According to Meep, on r²SCAN with the gap of HSE06, hafnium titanate [Pca2₁] has an efficiency η of a metalens zone (λ = 365 nm) of 82 %.
At the Meep, on r²SCAN with the gap of HSE06 level, schiavinatoite (NbBO₄) shows an efficiency η of a metalens zone (λ = 365 nm) of 82 %.
According to Meep, on r²SCAN with the gap of HSE06, orthorhombic bismuth niobate has an efficiency η of a metalens zone (λ = 365 nm) of 86 %.
At the Meep, on r²SCAN with the gap of HSE06 level, ZrTiO4 [Pca21] shows an efficiency η of a metalens zone (λ = 365 nm) of 83 %.